| Crystal | Space group | Case | Functional | Remark | Result |
|---|---|---|---|---|---|
| solid Al(C3H9As)Cl3 (C3H9As has SMILES C[As](C)C) | - | molecular crystal, space group P21/m, 2 formula units per primitive cell, hypothetical packing copied from the Ga analogue | rev-vdW-DF2 | this method missed its lab check on differences between like compounds; this functional's sublimation energies depend on the pseudopotentials | static-lattice sublimation energy 107.1 kJ mol⁻¹; ΔH_sub(298 K) 101.8 kJ mol⁻¹; ΔE (crystal → unrelaxed gas-phase molecules) 121.1 kJ mol⁻¹; energy of the gas-phase optimised molecule relative to the isolated molecule in its crystal conformation -13.9 kJ mol⁻¹ |
| second transition state in the aqueous cleavage of the Ge-H bond of Ge(GeH3)(OH)2-H (a cluster model of germanium) by HF2⁻ | - | 3 further explicit waters, etchant at 1 mol/L, associative path; at this point: Ge-H breaks and H transfer | ωB97M-V/SMD//B3LYP-D4 | - | Wiberg bond order (WBO) of the germanium–hydrogen bond to the leaving group 0.31; intrinsic atomic orbital (IAO) charge on the Ge center 1.28 e; IAO charge on the leaving H -0.28 e |
| low-density a-InGaZnO4 model with ρ = 5.24 g·cm⁻³ | - | Ga atom (bonded to 3 O and 1 H; to 4 O without the defect; 1.58 Å from the defect) at an O vacancy holding one H (charge +1; as H on metal; the missing O was bonded to 1 Ga and 2 Zn; nearest metals Ga at 1.6 Å, Zn at 2.0 Å, Zn at 2.1 Å, Zn at 3.4 Å and Ga at 3.6 Å) | LAK on r²SCAN geometries | such values missed their lab check; a learned potential made the glass | NQCC C_Q for Ga-71 21.9 MHz |
| germanium–lanthanum neutral-atom pair in isolation | - | lowest electronic state found, classical scattering by the repulsive part of the potential, by centre-of-mass energy | scalar-relativistic ωB97M-V | not checked against measurements | momentum-transport cross section for collisions at 100 eV 5.06 Å²; momentum-transport cross section for collisions at 300 eV 3.11 Å²; momentum-transport cross section for collisions at 1000 eV 1.71 Å²; momentum-transport cross section for collisions at 3000 eV 0.901 Å² |
| CCHCHCHC adsorbed on Ru(0001) with an O precoverage of 9.8 nm⁻² | - | 1.02 nm² cell | RPBE//rev-vdW-DF2 | the same calculation in rev-vdW-DF2 missed its lab check on clean surfaces | formation energy (reference species: CH4(g), H2(g)) 7.26 eV; adsorption energy difference from the bare surface (positive if weaker) 1.66 eV |
| α-quartz silicon(IV) oxide | - | C-on-O substitution (C(O)), net spin 0 μB at charge +2 and 1 μB at charge +1 | HISS | one charge is never the lowest (negative U); such values missed their lab check | E(q = +2, Req of q = +1) − E(q = +2, Req of q = +2) 1.63 eV; SHR in charge state +2, from the geometry of charge state +1 24; effective phonon energy ħΩ in charge state +2, along the +2/+1 configuration coordinate 62 meV; E(q = +1, Req of q = +2) − E(q = +1, Req of q = +1) 1.64 eV; SHR in charge state +1, from the geometry of charge state +2 23; effective phonon energy ħΩ in charge state +1, along the +2/+1 configuration coordinate 63 meV |
| clean (111) surface of Al | - | reaction Hf(NMe2)4 → Hf(NMe2)3* + NMe2* (dissociative adsorption), 1.10 nm² cell | r²SCAN+rVV10 | - | ZPE correction to the adsorption energy of the unreacted adsorbed state 0.03 eV; ZPE correction to the reaction energy, separated reactants → product 0.00 eV |
| wurtzite ZnO | P63mc | C on O's site, charge -1, spin 1/2, about C1 symmetry | PBEsol on HSE06 geometries | - | summed spin population Σρ(C) 0.53 electrons; summed spin population Σρ(O) 0.22 electrons; summed spin population Σρ(Zn) 0.25 electrons |
| antipolar Pbca Hf0.5Zr0.5O2 co-doped with 3.12% Gd and 3.12% Ga on the cation sublattice and charge-compensated by 1.56% vacancies on the O sublattice | - | stress-free, one quasi-random Hf15Zr15GdGaO63 cell | r²SCAN+rVV10 | - | V/N_cation 33.40 Å3 |
| I-loss channel forming TaI2⁻ in DEA to gaseous TaI3 | - | - | PBE0-D3(BJ)//ωB97X-D3(BJ) | not checked against measurements; includes a large, rough spin-orbit shift; a ground state's spin is unsure | Eth (thermochemical, 0 K) 1.74 eV |
| gas-phase protolysis MoO2Br2 + HN(CH3)2 → MoO2(N(CH3)2)Br + HBr | - | - | transition-state theory with Eckart tunneling on PW6B95-D3(BJ)//ωB97X-D3(BJ) | the same calculation in ωB97M-V missed its lab check on rates | log₁₀[k∞(100 °C)/(cm³ molec⁻¹ s⁻¹)] -20.7; log₁₀[k∞(200 °C)/(cm³ molec⁻¹ s⁻¹)] -19.4; log₁₀[k∞(300 °C)/(cm³ molec⁻¹ s⁻¹)] -18.5; log₁₀[k∞(400 °C)/(cm³ molec⁻¹ s⁻¹)] -17.8 |
| decomposition of adsorbed Al(CH3CH(CH2)CH3)(CH3) to adsorbed Al(CH3) and CH3CH(CH2)CH3 on aluminum-terminated Al3Ta(110) | - | - | r²SCAN+rVV10//rev-vdW-DF2 | this method puts whole depositions too far uphill | reaction energy for separately adsorbed reactants and products 0.38 eV |